Calculated properties

| formula | space group | case | method | remark | result | measured |
|---|---|---|---|---|---|---|
| Ti4S5Se2Te | P3m1 | - | rev-vdW-DF2 | - | volume 20.7 Å³/atom | - |
| C8H8O2Te2 | P-1 | - | r²SCAN+D3(BJ)-ATM+SOC | - | calculated band gap 0.30 eV | - |
| W3S2Se4 | P3m1 | +1.5% uniaxial strain along [11-20], other dimensions held | r²SCAN+D3(BJ) | - | hole mass (harmonic mean over directions) 0.822 m_e; energy relative to the unstrained cell 2.831 meV/atom; uniaxial stress, positive in tension 3.042 GPa | - |
| Co5Pd2 | Immm | ferromagnetic | GAM | - | net magnetic moment 1.38 μB/atom | - |
| Ti2CrRuN4 | P-6m2 | - | WC | - | density of states within about 0.2 eV of the Fermi level 0.653 states/eV per atom | - |
| TiMoRu2 | P4/mmm | biaxially strained by +1.6% in the (100) plane | AM05 | - | mean Fermi velocity 4.186 10⁵ m/s | - |
| BaPtCdGa2 | I-4m2 | - | LDA (VWN) | - | calculated band gap 0.00 eV | - |
| La2NBi | P4/nmm | - | r2SCAN | - | volume 27.8 Å³/atom | - |
| orthorhombic BeSiN2 | Pna21 | -1.5% biaxial strain in the (010) plane | r2SCAN | - | hole mass (harmonic mean over directions) 0.763 m_e; energy relative to the unstrained cell 7.089 meV/atom; mean in-plane stress, positive in tension -8.786 GPa | - |
| MgHg3S2Se2 | Fmm2 | - | r2SCAN | - | mean electron effective mass 0.07 m_e | - |
| MgCdHg2Se4 | R3m | R3m ordered phase, 30% dissimilar pairs | r2SCAN | - | volume 28.6 Å³/atom | - |
| potassium hexafluoropalladate(IV) (K2PdF6) | Fm-3m | - | PET-MAD-S 1.6 (machine-learned potential) | - | shear modulus (Hill average) 11.17 GPa; Young's modulus (Hill average) 29.08 GPa; elastic constant C11 38.47 GPa; elastic constant C12 17.45 GPa; elastic constant C44 11.63 GPa; Poisson's ratio (Hill average) 0.302 | - |
| FeCr2Te4 | C2/m | - | r2SCAN | - | net magnetic moment 1.22 μB/atom | - |
| VNi3Se4 | P-42m | biaxially strained by +2% in the (001) plane | r2SCAN | - | volume 19.7 Å³/atom | - |
| CsCl-type CaHg | - | - | HSE06 | - | calculated band gap 0.00 eV | band gap 0 eV (B2 (CsCl type), a metal, no gap) |
| Sr2NiO4 | I4/mmm | ferromagnetic | PBEsol | - | net magnetic moment 0.06 μB/atom | - |
| CdTiSeO6 | P-31c | - | OFR2 | - | mean electron effective mass 0.52 m_e | - |
| Sn3Si2GeN8 | Cm | at p = 5 GPa | r2SCAN | - | mean electron effective mass 0.28 m_e | - |
| Mo2Re2S5TeSe2 | Pm | uniaxially strained by +1% along [100] | LDA | - | density of states within about 0.4 eV of the Fermi level 0.435 states/eV per atom | - |
| SrHfO3 | I4/mcm | on the lattice of SrTiO3 | PBE0 | - | calculated band gap 6.91 eV | unstrained SrHfO3 (cubic perovskite, Pm-3m): band gap 6.1 eV |
| Cu2AlIn5P4S4 | I-42m | - | HSE06 | - | volume 22.8 Å³/atom | - |
| SrMgZnSi2 | I-4m2 | - | r2SCAN | - | volume 20.6 Å³/atom | - |
| SnPb5Se5Te | P3m1 | - | r2SCAN | doubtful | lattice constant c 21.53 Å | - |
| Sc4Mn4PbSi3 | I4mm | nonmagnetic calculation | r2SCAN | - | calculated band gap 0.00 eV | - |